Computed values

Crystal	Space group	Case	Functional	Surface energy γ [J m-2]
MoRh3Al2	No. 123	(110) surface plane, 8.1 Å thick layer	MACE-MPA-0 (machine-learned potential)	2.11